Calculated properties

Formula	Case	Theory	Remark	Shortest Mn-N distance from the solute [Å]	Shortest Mn-Ni distance from the solute [Å]	Shortest Mn-Al distance from the solute [Å]	Bader charge of the manganese solute [e]	μ_Hirshfeld(Mn solute) [μB]	Voronoi atomic volume of segregated Mn [Å^3]
Mn in place of Al at the NiAl(110)/AlN(000-1) (wurtzite, N-terminated) coincidence interface	lowest-energy site, one solute atom per 0.93 nm², 8:11 surface unit cell match, twist angle 12.4°, AlN strain 3.7% and -2.7%	r2SCAN	an idealized interface, with no sites tried inside the AlN	2.22	2.36	2.62	0.85	3.86	12.3